At the ωB97M-V//ωB97X-D3(BJ) level, the gas-phase dissociative electron attachment e⁻ + H2 → H⁻ + H (parent molecule: hydrogen) (remark: not checked against measurements) shows a reaction threshold energy from thermochemistry at 0 K of 3.64 eV.
According to PBE0-D3(BJ)//ωB97X-D3(BJ), the gas-phase dissociative ionization e⁻ + ZnMe(OPh) → ZnMe + OPh⁺ + 2 e⁻ (remark: not checked against measurements) has a reaction threshold energy from thermochemistry at 0 K of 11.74 eV.